{"compound": "NaAg3C2O6", "space_group": "P-3m1", "method": "RPBE", "remark": "doubtful: it includes the strain energy of another functional's geometry", "formation energy referenced to the P63/mmc phases of Na2CO3 and Ag2CO3 [meV/atom]": -11.27}